First-principles data

compound  space group  case  theory  result
MgCdZn2S4  No. 160  +1.5% biaxial strain parallel to (0001), zero out-of-plane strain  DFT (LDA)  hole conductivity effective mass (directional harmonic mean) 0.482 m₀
V8Mo  I4/mmm  -  MACE-MPA-0 (machine-learned potential)  C44 13.68 GPa; VRH Poisson's ratio 0.426; polycrystalline longitudinal sound velocity 5.792 km/s; transverse sound velocity vt of the polycrystalline aggregate 2.075 km/s; elastic Debye temperature θD 294.1 K